DFT results

r²SCAN gives a freestanding 1.35-nm-thick (100)-oriented thin film of cubic Ir [Fm$\bar{3}$m] (7 atomic layers) (remark: not checked against measurements) an excess energy over the bulk crystal (0 K) of 0.415 eV/atom and an excess energy per nominal surface area (0 K) of 3.14 J/m². RPBE on rescaled r2SCAN geometries predicts that a freestanding 0.9-nm-thick (110)-oriented thin film of cubic W [Im$\bar{3}$m] (4 atomic layers) (remark: not checked against measurements) has an excess energy over the bulk crystal (0 K) of 0.699 eV/atom and an excess energy per nominal surface area (0 K) of 3.10 J/m². r²SCAN predicts that a freestanding 0.83-nm-thick (010)-oriented thin film of orthorhombic Ni1 Si1 [Pnma] (5 atomic layers) (remark: not checked against measurements) has an excess energy over the bulk crystal (0 K) of 0.360 eV/atom and an excess energy per nominal surface area (0 K) of 2.02 J/m². r²SCAN gives a freestanding 0.88-nm-thick (0001)-oriented thin film of hexagonal Nb1 Si2 [P6$_{2}$22] (4 atomic layers) (remark: not checked against measurements) an excess energy over the bulk crystal (0 K) of 0.490 eV/atom and an excess energy per nominal surface area (0 K) of 2.36 J/m². RPBE on rescaled r2SCAN geometries gives a freestanding 1.06-nm-diameter nanowire oriented along the [100] direction of cubic Ag [Fm$\bar{3}$m] (21 atoms per repeat) (remark: not checked against measurements) an excess energy over the bulk crystal (0 K) of 0.295 eV/atom and an excess energy per nominal surface area (0 K) of 0.69 J/m². RPBE on rescaled r2SCAN geometries gives a freestanding 0.55-nm-diameter nanowire oriented along the [110] direction of cubic Au [Fm$\bar{3}$m] (4 atoms per repeat) (remark: not checked against measurements) an excess energy over the bulk crystal (0 K) of 0.565 eV/atom and an excess energy per nominal surface area (0 K) of 0.69 J/m². RPBE on rescaled r2SCAN geometries gives a freestanding 1.32-nm-thick (111)-oriented thin film of cubic Rh [Fm$\bar{3}$m] (6 atomic layers) (remark: not checked against measurements) an excess energy over the bulk crystal (0 K) of 0.239 eV/atom and an excess energy per nominal surface area (0 K) of 1.79 J/m². RPBE on rescaled r2SCAN geometries predicts that a freestanding 1.97-nm-diameter nanowire oriented along the [111] direction of cubic Nb [Im$\bar{3}$m] (48 atoms per repeat) (remark: not checked against measurements) has an excess energy over the bulk crystal (0 K) of 0.471 eV/atom and an excess energy per nominal surface area (0 K) of 2.01 J/m².